Computed values

amorphous InGaZnO4 (cooled at 270 K/ps), In atom (bonded to 5 O; to 6 O without the defect; 2.19 Å from the defect) at an O vacancy (charge +2; the missing O was bonded to 3 In and 1 Ga; nearest metals In at 2.2 Å, In at 2.3 Å, Ga at 2.3 Å, In at 2.7 Å and In at 3.4 Å) by LAK on r²SCAN geometries (remark: such values missed their lab check, which had only other elements; a learned potential made the glass; the structure isn't a minimum in HSE06) -> indium-115 quadrupolar coupling C_Q -94 MHz